Computed values

Calculations on polar orthorhombic HfO2 (space group Pca2_1) with 6.25% of the cations replaced by Sc and 6.25% by Ta (0 GPa, Hf28Sc2Ta2O64 quasirandom supercell, single configuration, single domain, 1-axis on the long axis, 3-axis on the polarization vector as defined from cubic fluorite) with HSE06 (remark: not checked against measurements) yield a piezoelectric modulus e33 of -1.31 C m⁻², a piezoelectric modulus e31 of -2.05 C m⁻², a piezoelectric modulus e32 of -1.45 C m⁻², a piezoelectric modulus e15 of -0.35 C m⁻² and a piezoelectric modulus e24 of 0.54 C m⁻².